We ran r2SCAN, harmonic on Ni2N (space group P4/mmm) and found that its lowest zone-center optical phonon frequency from r2SCAN (imaginary modes shown as negative) is 211 cm-1, its ω_max(Γ) (r2SCAN, no LO-TO splitting) is 730 cm-1, its lowest wavenumber of the cell-doubling phonons calculated with r2SCAN (negative if imaginary) is 74 cm-1, its largest imaginary phonon frequency (r2SCAN, given as negative, 0 if none) is 0 cm-1, its maximum phonon wavenumber at the r2SCAN level is 762 cm-1 and its average phonon frequency (r2SCAN) is 301 cm-1. We ran r2SCAN, harmonic on ScPt2In2 (space group P-3m1) and found that its lowest zone-center optical phonon frequency from r2SCAN (imaginary modes shown as negative) is 81 cm-1, its ω_max(Γ) (r2SCAN, no LO-TO splitting) is 226 cm-1, its lowest wavenumber of the cell-doubling phonons calculated with r2SCAN (negative if imaginary) is 47 cm-1, its largest imaginary phonon frequency (r2SCAN, given as negative, 0 if none) is 0 cm-1, its maximum phonon wavenumber at the r2SCAN level is 259 cm-1 and its average phonon frequency (r2SCAN) is 128 cm-1. We ran r2SCAN+rVV10, harmonic on KCu3As2 (space group C2/m) and found that its lowest zone-center optical phonon frequency from r2SCAN (imaginary modes shown as negative) is 63 cm-1, its ω_max(Γ) (r2SCAN, no LO-TO splitting) is 238 cm-1, its lowest wavenumber of the cell-doubling phonons calculated with r2SCAN (negative if imaginary) is 32 cm-1, its largest imaginary phonon frequency (r2SCAN, given as negative, 0 if none) is 0 cm-1, its maximum phonon wavenumber at the r2SCAN level is 245 cm-1 and its average phonon frequency (r2SCAN) is 143 cm-1. We ran r2SCAN, harmonic on ThB12 (space group Fm-3m) (element: Th) and found that its lowest zone-center optical phonon frequency from r2SCAN (imaginary modes shown as negative) is 250 cm-1, its ω_max(Γ) (r2SCAN, no LO-TO splitting) is 963 cm-1, its lowest wavenumber of the cell-doubling phonons calculated with r2SCAN (negative if imaginary) is 138 cm-1, its largest imaginary phonon frequency (r2SCAN, given as negative, 0 if none) is 0 cm-1, its maximum phonon wavenumber at the r2SCAN level is 963 cm-1 and its average phonon frequency (r2SCAN) is 603 cm-1.